Simulation summary

In2AlGa5B2P10 (Cm) / HSE06 hybrid DFT (remark: doubtful: it includes the strain energy of another functional's geometry) / energy of mixing from InGa3BP5 and InAl3BP5 in the R3m structure: 0.605 meV/atom